Calculated properties

| Compound | Symmetry | System | Theory | E_form [eV/atom] |
|---|---|---|---|---|
| aluminum tin arsenide Al2SnAs2 | Pmn2_1, no. 31 | - | r²SCAN+rVV10 | -0.41 |
| vanadium copper phosphide VCu3P2 | P4_2/mcm, no. 132 | - | r²SCAN+rVV10 | -0.26 |
| thallium molybdenum selenide Tl2MoSe4 | P-62m, no. 189 | - | DFT (r2SCAN) | -0.30 |
| Zn3FeO4 | P21 | - | r²SCAN+U | -1.62 |
| lithium niobium molybdenum boride Li3Nb3Mo4B20 | Immm, no. 71 | - | DFT (r2SCAN) | -0.55 |
| K4InTi4SbTe8 | P3m1, no. 156 | - | DFT (PBEsol) | -0.71 |
| KSr2LaFe2Os2O12 | P4/mmm, no. 123 | - | r²SCAN+U | -2.22 |
| lanthanum zinc nickel sulfide La2ZnNiS6 | P-1, no. 2 | - | r²SCAN+rVV10 | -1.53 |
| gallium aluminum oxide Ga3Al10O17 | C2/m, no. 12 | - | DFT (r2SCAN) | -2.90 |
| vanadium zinc carbide VZnC | P1, no. 1 | - | DFT (r2SCAN) | -0.32 |
| ScMoSbO6 | P-6m2, no. 187 | - | r²SCAN+rVV10 | -2.19 |
| Hf-Ti-Cr-Mn compound HfTiCrMn3 | R-3m, no. 166 | - | DFT (r2SCAN) | -0.12 |
| yttrium platinum titanium telluride YPtTiTe5 | Cmc2_1, no. 36 | - | r²SCAN+rVV10 | -0.84 |
| Si2Bi2Se | P2/m | - | r²SCAN+rVV10 | -0.07 |
| ZnMoF5 | I-4 | - | r²SCAN+U | -2.65 |
| lanthanum magnesium tin oxide La2MgSnO6 | P2_1/c, no. 14 | - | hybrid DFT (HSE06) | -2.89 |
| orthorhombic perovskite ScVO3 | - | - | r²SCANh | -3.33 |
| bismuth indium selenide BiInSe3 | P3, no. 143 | ISPIN = 1 | r²SCAN+rVV10 | -0.54 |
| magnesium selenide Mg5Se3 | P4/nmm, no. 129 | - | r²SCAN+rVV10 | -1.08 |
| zinc iron scandium oxide Zn2FeScO5 | Pc, no. 7 | - | r²SCAN+U | -2.31 |
| nickel palladium antimonide Ni3PdSb3 | P-3m1, no. 164 | - | r²SCAN+rVV10 | -0.20 |
| Sr2Ga2TiTa2O10 | Imm2, no. 44 | - | DFT (r2SCAN) | -2.82 |
| copper selenide Cu5Se3 | P2_12_12, no. 18 | - | r²SCAN+rVV10 | -0.14 |
| Sb2SiTe5 | P-1, no. 2 | - | r²SCAN+rVV10 | -0.11 |